| compound | symmetry | theory | remark | decomposition energy per H2 released [eV per molecule] |
|---|---|---|---|---|
| monoclinic NaGaH4 (sodium tetrahydridogallate) | P21/c | r²SCAN | the crystal is unstable | -0.79 |